Calculated properties

* W4Nb2Si5 in Ibam, No. 72: r2SCAN interband imaginary permittivity ε″ at 3 eV 17, interband imaginary permittivity ε″ at 5 eV 12
* Sn5PdLa in P4/mmm, No. 123: r2SCAN interband imaginary permittivity ε″ at 3 eV 14, interband imaginary permittivity ε″ at 5 eV 5.6
* Sr3CaSb2 in Immm: r2SCAN+rVV10 interband imaginary permittivity ε″ at 3 eV 17, interband imaginary permittivity ε″ at 5 eV 5.4
* GeTeSe in Immm, No. 71: r2SCAN+rVV10 interband imaginary permittivity ε″ at 0.5 eV 2.9, interband imaginary permittivity ε″ at 0.75 eV 2.7, interband imaginary permittivity ε″ at 1 eV 0.68, interband imaginary permittivity ε″ at 1.25 eV 0.79, interband imaginary permittivity ε″ at 1.5 eV 1.2, interband imaginary permittivity ε″ at 2 eV 4.9
* MoSi2-type ZnTi2: r2SCAN interband imaginary permittivity ε″ at 0.5 eV 12, interband imaginary permittivity ε″ at 0.75 eV 14, interband imaginary permittivity ε″ at 1 eV 29, interband imaginary permittivity ε″ at 1.25 eV 29, interband imaginary permittivity ε″ at 1.5 eV 30, interband imaginary permittivity ε″ at 2 eV 32
* Al3CuPd2 in P4/mmm, No. 123: r2SCAN interband imaginary permittivity ε″ at 3 eV 12, interband imaginary permittivity ε″ at 5 eV 5.6
* Ho2Al3Ge4 in Cmce: r2SCAN interband imaginary permittivity ε″ at 3 eV 24, interband imaginary permittivity ε″ at 5 eV 8.2
* Hf5Ge4 in P63/mcm, No. 193: r2SCAN interband imaginary permittivity ε″ at 0.5 eV 45, interband imaginary permittivity ε″ at 0.75 eV 26, interband imaginary permittivity ε″ at 1 eV 25, interband imaginary permittivity ε″ at 1.25 eV 23, interband imaginary permittivity ε″ at 1.5 eV 22, interband imaginary permittivity ε″ at 2 eV 22
* Pd5SbAs in P4/mmm: r2SCAN interband imaginary permittivity ε″ at 3 eV 12, interband imaginary permittivity ε″ at 5 eV 6.3
* Au3Mg in I4/mmm, No. 139: r2SCAN interband imaginary permittivity ε″ at 0.5 eV 105, interband imaginary permittivity ε″ at 0.75 eV 103, interband imaginary permittivity ε″ at 1 eV 35, interband imaginary permittivity ε″ at 1.25 eV 16, interband imaginary permittivity ε″ at 1.5 eV 11, interband imaginary permittivity ε″ at 2 eV 7.9
* Zr6SiBi2 in P-62m, No. 189: r2SCAN interband imaginary permittivity ε″ at 0.5 eV 27, interband imaginary permittivity ε″ at 0.75 eV 33, interband imaginary permittivity ε″ at 1 eV 34, interband imaginary permittivity ε″ at 1.25 eV 38, interband imaginary permittivity ε″ at 1.5 eV 31, interband imaginary permittivity ε″ at 2 eV 24
* Ru2TaMg in P4/mmm, No. 123: r2SCAN interband imaginary permittivity ε″ at 0.5 eV 44, interband imaginary permittivity ε″ at 0.75 eV 20, interband imaginary permittivity ε″ at 1 eV 13, interband imaginary permittivity ε″ at 1.25 eV 9.6, interband imaginary permittivity ε″ at 1.5 eV 8.2, interband imaginary permittivity ε″ at 2 eV 20
* AsSe5 in Cm, No. 8: r2SCAN+rVV10 interband imaginary permittivity ε″ at 3 eV 19, interband imaginary permittivity ε″ at 5 eV 5.6
* In3Zr2Mg3 in Pmmm, No. 47: r2SCAN interband imaginary permittivity ε″ at 0.5 eV 14, interband imaginary permittivity ε″ at 0.75 eV 15, interband imaginary permittivity ε″ at 1 eV 19, interband imaginary permittivity ε″ at 1.25 eV 20, interband imaginary permittivity ε″ at 1.5 eV 21, interband imaginary permittivity ε″ at 2 eV 20
* AuRhY2 in P4/mmm, No. 123: r2SCAN interband imaginary permittivity ε″ at 0.5 eV 18, interband imaginary permittivity ε″ at 0.75 eV 11, interband imaginary permittivity ε″ at 1 eV 14, interband imaginary permittivity ε″ at 1.25 eV 16, interband imaginary permittivity ε″ at 1.5 eV 12, interband imaginary permittivity ε″ at 2 eV 7.8
* YGaGe in Cc: r2SCAN interband imaginary permittivity ε″ at 3 eV 16, interband imaginary permittivity ε″ at 5 eV 10
* BiCaSrF2 in I4mm, No. 107: r2SCAN interband imaginary permittivity ε″ at 3 eV 0.23, interband imaginary permittivity ε″ at 5 eV 6.9
* Al13Au9Y4 in P-6m2, No. 187: r2SCAN interband imaginary permittivity ε″ at 0.5 eV 84, interband imaginary permittivity ε″ at 0.75 eV 62, interband imaginary permittivity ε″ at 1 eV 45, interband imaginary permittivity ε″ at 1.25 eV 29, interband imaginary permittivity ε″ at 1.5 eV 21, interband imaginary permittivity ε″ at 2 eV 14
* TiVH4 in P4/mmm: r2SCAN interband imaginary permittivity ε″ at 0.5 eV 19, interband imaginary permittivity ε″ at 0.75 eV 26, interband imaginary permittivity ε″ at 1 eV 26, interband imaginary permittivity ε″ at 1.25 eV 26, interband imaginary permittivity ε″ at 1.5 eV 26, interband imaginary permittivity ε″ at 2 eV 17
* Mg2Ta2Ir3 in R-3m: r2SCAN interband imaginary permittivity ε″ at 0.5 eV 32, interband imaginary permittivity ε″ at 0.75 eV 23, interband imaginary permittivity ε″ at 1 eV 18, interband imaginary permittivity ε″ at 1.25 eV 14, interband imaginary permittivity ε″ at 1.5 eV 12, interband imaginary permittivity ε″ at 2 eV 21
* CaHg2 in P6/mmm: r2SCAN interband imaginary permittivity ε″ at 0.5 eV 33, interband imaginary permittivity ε″ at 0.75 eV 22, interband imaginary permittivity ε″ at 1 eV 10, interband imaginary permittivity ε″ at 1.25 eV 20, interband imaginary permittivity ε″ at 1.5 eV 36, interband imaginary permittivity ε″ at 2 eV 16
* TiHfCAs in P-6m2, No. 187: r2SCAN interband imaginary permittivity ε″ at 0.5 eV 30, interband imaginary permittivity ε″ at 0.75 eV 16, interband imaginary permittivity ε″ at 1 eV 12, interband imaginary permittivity ε″ at 1.25 eV 13, interband imaginary permittivity ε″ at 1.5 eV 15, interband imaginary permittivity ε″ at 2 eV 14
* Sr2MgNiSn6 in P-3m1: r2SCAN interband imaginary permittivity ε″ at 0.5 eV 90, interband imaginary permittivity ε″ at 0.75 eV 55, interband imaginary permittivity ε″ at 1 eV 37, interband imaginary permittivity ε″ at 1.25 eV 29, interband imaginary permittivity ε″ at 1.5 eV 30, interband imaginary permittivity ε″ at 2 eV 21
* In3La5O in I4/mcm, No. 140: r2SCAN interband imaginary permittivity ε″ at 3 eV 7.3, interband imaginary permittivity ε″ at 5 eV 6.5
* Al3ZnSr2 in Cm, No. 8: r2SCAN interband imaginary permittivity ε″ at 0.5 eV 23, interband imaginary permittivity ε″ at 0.75 eV 19, interband imaginary permittivity ε″ at 1 eV 20, interband imaginary permittivity ε″ at 1.25 eV 21, interband imaginary permittivity ε″ at 1.5 eV 26, interband imaginary permittivity ε″ at 2 eV 30
* Ga3Y2 in Fdd2, No. 43: r2SCAN interband imaginary permittivity ε″ at 3 eV 14, interband imaginary permittivity ε″ at 5 eV 9.1
* Ni4Y2GeP3 in P4mm, No. 99: r2SCAN interband imaginary permittivity ε″ at 0.5 eV 29, interband imaginary permittivity ε″ at 0.75 eV 28, interband imaginary permittivity ε″ at 1 eV 21, interband imaginary permittivity ε″ at 1.25 eV 22, interband imaginary permittivity ε″ at 1.5 eV 18, interband imaginary permittivity ε″ at 2 eV 14
* GaRhRuSi in F-43m, No. 216: r2SCAN interband imaginary permittivity ε″ at 3 eV 15, interband imaginary permittivity ε″ at 5 eV 6.3
* OsLuB2 in Pnma, No. 62: r2SCAN interband imaginary permittivity ε″ at 3 eV 13, interband imaginary permittivity ε″ at 5 eV 10
* In4PdNiBa2 in Amm2, No. 38: r2SCAN interband imaginary permittivity ε″ at 3 eV 11, interband imaginary permittivity ε″ at 5 eV 5.1
* CoBe in Pm-3m: r2SCAN interband imaginary permittivity ε″ at 3 eV 14, interband imaginary permittivity ε″ at 5 eV 4.0
* Hg2BaNa6 in P4/mmm, No. 123: r2SCAN interband imaginary permittivity ε″ at 0.5 eV 98, interband imaginary permittivity ε″ at 0.75 eV 46, interband imaginary permittivity ε″ at 1 eV 31, interband imaginary permittivity ε″ at 1.25 eV 14, interband imaginary permittivity ε″ at 1.5 eV 6.9, interband imaginary permittivity ε″ at 2 eV 2.3